[r2SCAN0] barium zinc pyrophosphate (BaZnP₂O₇) [#2]: enthalpy of formation = -2.71 eV/atom
[r2SCAN meta-GGA] Pd₆FeTa [#123]: enthalpy of formation = -0.35 eV/atom
[r2SCAN meta-GGA] Sn₇Fe₅ [#107]: enthalpy of formation = 0.16 eV/atom
[r2SCAN meta-GGA] CrBa₃O₅ [#140]: enthalpy of formation = -2.79 eV/atom
[r2SCAN meta-GGA] Mn₄Zr₃Ge₄ [#71]: enthalpy of formation = -0.57 eV/atom
[r2SCAN meta-GGA] SrGa4 [I4/mmm]: enthalpy of formation = -0.48 eV/atom
[r2SCAN meta-GGA] RhMo₅Nb₆ [#71]: enthalpy of formation = -0.20 eV/atom
[r2SCAN meta-GGA] RhNi₂Ca₄C₅ [#12]: enthalpy of formation = -0.28 eV/atom
[r2SCAN meta-GGA] Ga₂Au₃Y [#62]: enthalpy of formation = -0.57 eV/atom
[r2SCAN+U] VMg₆O₈ [#225]: enthalpy of formation = -2.92 eV/atom
[r2SCAN meta-GGA] Sn₃Hf₅ [#193]: enthalpy of formation = -0.43 eV/atom
[r2SCAN meta-GGA] Li3Ba3Cu4N4 [Immm]: enthalpy of formation = -0.38 eV/atom